Formula & Space group & System & Method & Remark & Result & lab value \\
\hline
NbMoTe$_4$ (niobium molybdenum telluride) & P2$_1$/m & - & PBE & - & DOS within ~0.4 eV of E$_F$ 0.520 states/eV per atom & - \\
Li$_4$Cr$_3$NiO$_8$ (lithium chromium nickel oxide) & R$\bar{3}$m & - & PBEsol & not the ground state; doubtful & DOS within ~0.4 eV of E$_F$ 0.306 states/eV per atom; near-E$_F$ spin polarization 94.93 % & - \\
ordered W$_{0.25}$Mo$_{0.75}$Te$_2$ & Pm & -0.5% strain applied along the [010] axis & PBE+D3(BJ) & - & DOS within ~0.4 eV of E$_F$ 0.356 states/eV per atom; strain energy per atom 0.223 meV per atom; longitudinal stress in uniaxial tension (+) or compression (−) -0.486 GPa & - \\
Ta3AlC2 & P63/mmc & +3.6% biaxial strain in the (0001) plane & PBE & - & DOS within ~0.4 eV of E$_F$ 0.313 states/eV per atom & - \\
Al$_4$Zr$_2$C$_5$ (aluminum zirconium carbide) & R$\bar{3}$m & +1.5% (0001) biaxial strain & PBEsol & - & DOS within ~0.4 eV of E$_F$ 0.175 states/eV per atom; strain energy per atom 7.465 meV per atom; average in-plane stress (tensile positive) 6.611 GPa & - \\
CrN (chromium nitride) & I4/mmm & -1% strain applied along the [001] axis & r2SCAN+rVV10 & doubtful & DOS within ~0.4 eV of E$_F$ 0.138 states/eV per atom & - \\
Ag1 Mn3 N1 & P-4m2 & +2% equibiaxial strain in (001), other strain components zero & PBEsol & - & DOS within ~0.4 eV of E$_F$ 0.840 states/eV per atom; largest atomic spin magnetic moment 3.074 μB; average in-plane stress (tensile positive) 5.834 GPa & unstrained Ag1 Mn3 N1 (Pm-3m): ordered moment 3.1 μB (for Mn) \\
Ru-Cu-Al compound RuCuAl$_4$ & P2$_1$/m & -1.5% strain applied along the [001] axis & PBEsol & - & DOS within ~0.4 eV of E$_F$ 0.406 states/eV per atom; strain energy per atom 1.397 meV per atom & - \\